Calculated properties

* gas-phase dissociation Hf(OtBu)4 → Hf(OtBu)3 + OtBu: PBE0-D3(BJ)//ωB97X-D3(BJ) (remark: not checked against measurements) bond dissociation energy D_0 5.07 eV